compound, symmetry, system, method, remark, isotropic ⁶⁹Ga hyperfine coupling a [MHz], axial ⁶⁹Ga hyperfine coupling b (A∥ = a + 2b) [MHz]
zinc-blende GaAs, "F-43m, No. 216", "N substitutional on As neighboring a vacant Ga site (N_As–Vac_Ga), charge -2, spin 1/2, about C1 symmetry, nucleus: Ga with 4 As at 2.44 to 2.47 Å, 2.44 Å from the atom with the most spin", PBEsol on HSE06 geometries, the isotropic part lacks core polarization, -13.3, 1.92
wurtzite GaN, "P63mc, No. 186", "Co substitutional on Ga (Co_Ga), charge -1, spin 3/2, about C3v symmetry, nucleus: Ga with 4 N at 1.94 to 1.95 Å, 5.17 Å from the atom with the most spin", r2SCAN on HSE06 geometries, the isotropic part lacks core polarization; in a test radical the isotropic part was over 25% off the all-electron value, 1.18, 0.21
ZnGaInO4, "P2/m, No. 10", "Pt substitutional on Ga (Pt_Ga), Ga and Zn ordered in rows, charge +2, spin 1/2, about C1 symmetry, nucleus: Ga with 5 O at 1.85 to 2.17 Å, 3.45 Å from the atom with the most spin", HSE06, the isotropic part lacks core polarization, 22.4, 7.11
β-Ga2O3, "C2/m, No. 12", "Co substitutional on Ga (Co_Ga), charge +1, spin 1/2, on the Ga site with 6 O at a mean 2.00 Å, about Cs symmetry, nucleus: Ga with 4 O at 1.82 to 1.90 Å, 3.3 Å from the atom with the most spin", r2SCAN on HSE06 geometries, the isotropic part lacks core polarization; in a test radical the isotropic part was over 25% off the all-electron value, 7.70, 1.90
zinc-blende GaP, -, "native P interstitial (P_i), charge 0, spin 1/2, about Cs symmetry, nucleus: Ga with 4 P at 2.36 to 2.37 Å, 5.42 Å from the atom with the most spin, mean of 2 alike", PBEsol on HSE06 geometries, the isotropic part lacks core polarization, 25.7, 3.06